* a-SrTiO₃, reaction Sr-O + H2 → Sr-H + H-O of one molecule with one Sr-O bond, a single representative Sr–O bond, 2.48 Å, whose attacked Sr has 6 O nearest neighbours and whose leaving O has 1 Ti and 3 Sr at angles of 99°, 110° and 149° to it, after the reaction step: r2SCAN+rVV10 (remark: a learned potential made the glass; other bonds change too; reducing the cations instead may be far more favourable; the attacked bond doesn't fully break) distance between the attacked Sr and the leaving O 2.58 Å, distance from the molecule-derived attacking H to the attacked Sr site 2.46 Å, r(attacking H···transferred H) 3.19 Å, internuclear distance r from the migrating H to the leaving-group O 0.98 Å